DFT results

compound & symmetry & method & average volume per atom [Å³ per atom] \\
\hline
LiH4GaO4 & P2/m & PBE+D3(BJ) & 7.6 \\